We ran r2SCAN+rVV10 on BaNiSb3 in Pm-3m and found that its density ρ is 6.83 g/cm^3, its energy above the lowest-energy combination of other phases is 344 meV per atom, its cohesive energy Ec is 3.41 eV/atom and its density of states at the Fermi level is 0.78 per eV per atom. We ran r2SCAN on K2PtH6 in Fm-3m and found that its density ρ is 3.47 g/cm^3, its energy above the lowest-energy combination of other phases is -102 meV per atom and its cohesive energy Ec is 2.86 eV/atom. We ran r2SCAN on BaTiO2S in P4mm and found that its density ρ is 4.55 g/cm^3 and its cohesive energy Ec is 5.85 eV/atom. We ran r2SCAN on Li2OsSi in R-3m and found that its density ρ is 7.32 g/cm^3, its energy above the lowest-energy combination of other phases is -46 meV per atom, its cohesive energy Ec is 4.29 eV/atom and its density of states at the Fermi level is 0.20 per eV per atom. We ran r2SCAN on CaAlBS4 in I-4 and found that its density ρ is 2.49 g/cm^3. When Sc2Co2In in P4/mbm is calculated with r2SCAN, the density ρ is 6.17 g/cm^3, the energy above the lowest-energy combination of other phases is 97 meV per atom, the cohesive energy Ec is 4.28 eV/atom and the density of states at the Fermi level is 0.78 per eV per atom. When Sc4Se4S in C2/m is calculated with r2SCAN, the density ρ is 4.51 g/cm^3, the energy above the lowest-energy combination of other phases is 14 meV per atom, the cohesive energy Ec is 5.23 eV/atom and the density of states at the Fermi level is 0.38 per eV per atom. As measured, NaVO3 (β, metamunirite, Pnma) has a density of 2.92 g/cm³ (calculated from unit cell, X-ray). We ran r2SCAN on sodium trioxovanadate(V) in R-3 and found that its density ρ is 3.58 g/cm^3 and its cohesive energy Ec is 5.31 eV/atom. When MgTaNbO6 in P21/c is calculated with r2SCAN, the density ρ is 6.41 g/cm^3, the energy above the lowest-energy combination of other phases is 0 meV per atom and the cohesive energy Ec is 6.75 eV/atom. We ran r2SCAN on BaZrB2O6 in Pmn21 and found that its density ρ is 4.22 g/cm^3, its energy above the lowest-energy combination of other phases is 92 meV per atom and its cohesive energy Ec is 6.80 eV/atom. We ran r2SCAN+rVV10 on MgGe2As2Se2 in P-3m1 and found that its density ρ is 4.75 g/cm^3, its energy above the lowest-energy combination of other phases is 43 meV per atom and its cohesive energy Ec is 3.55 eV/atom. When ThCuPO in P4/nmm is calculated with r2SCAN, the density ρ is 9.04 g/cm^3, the cohesive energy Ec is 6.20 eV/atom and the density of states at the Fermi level is 0.035 per eV per atom.